Simulation summary

crystal, symmetry, case, method, remark, result
tetragonal Ga2ZrGe, "P4/mmm, No. 123", -, r²SCAN, -, "density of states within about 0.2 eV of the Fermi level 0.403 states/eV per atom; Drude plasma energy (mean over directions) 7.286 eV; Drude plasma energy (in the basal plane) 7.605 eV; Drude plasma energy (along c) 6.602 eV; resistivity times mean free path, ρλ (mean over directions) 9.210 10⁻¹⁶ Ω m²; resistivity times mean free path, ρλ (in the basal plane) 8.602 10⁻¹⁶ Ω m²"
RuO2, P42/mnm, +3% biaxial strain in the (110) plane, HSE, -, density of states within about 0.2 eV of the Fermi level 0.196 states/eV per atom
trigonal Mo3V2Nb4, "P-3m1, No. 164", -, HSE, -, density of states within about 0.2 eV of the Fermi level 0.818 states/eV per atom
tetragonal InTi2YC, "P4/mmm, No. 123", -, GGA-PBEsol, -, density of states within about 0.2 eV of the Fermi level 0.818 states/eV per atom; shear modulus (Hill average) 85.57 GPa; Young's modulus (Hill average) 208.8 GPa; elastic constant C11 264.5 GPa; elastic constant C12 85.92 GPa; elastic constant C13 40.49 GPa
hexagonal SnCo3CaGe, "P-6m2, No. 187", in the unit cell of CaRh3SnGe, DFT-LDA, -, density of states within about 0.2 eV of the Fermi level 1.233 states/eV per atom; largest spin moment on one atom 0.000 μB
monoclinic Si2Te5, "C2/m, No. 12", -, HSE, -, density of states within about 0.2 eV of the Fermi level 0.186 states/eV per atom
orthorhombic CuBa2S3, "Immm, No. 71", -, GGA-PBEsol, -, density of states within about 0.2 eV of the Fermi level 0.111 states/eV per atom; shear modulus (Hill average) 27.32 GPa; Young's modulus (Hill average) 69.75 GPa; Poisson's ratio (Hill average) 0.277; longitudinal speed of sound in a polycrystal 4.352 km/s; transverse speed of sound in a polycrystal 2.419 km/s
CaRh3SiGe, P-6m2, -, MS-PBEl, doubtful, density of states within about 0.2 eV of the Fermi level 0.289 states/eV per atom
tetragonal PdPt2, "I4/mmm, No. 139", -, optB88-vdW, -, density of states within about 0.2 eV of the Fermi level 2.001 states/eV per atom; mean Fermi velocity 3.194 10⁵ m/s
cubic Ti4BN3, "Pm-3m, No. 221", in the unit cell of Zr4BN3, HSE, -, density of states within about 0.2 eV of the Fermi level 0.380 states/eV per atom
trigonal Ga2WV3C2, "P3m1, No. 156", -, GGA-PBEsol, -, density of states within about 0.2 eV of the Fermi level 0.557 states/eV per atom; shear modulus (Hill average) 129.3 GPa; Young's modulus (Hill average) 319.6 GPa; elastic constant C11 357.4 GPa; elastic constant C12 88.62 GPa; elastic constant C13 149.5 GPa
γ-MoC, P-6m2, -, DFT-LDA, -, density of states within about 0.2 eV of the Fermi level 0.204 states/eV per atom; mean Fermi velocity 5.874 10⁵ m/s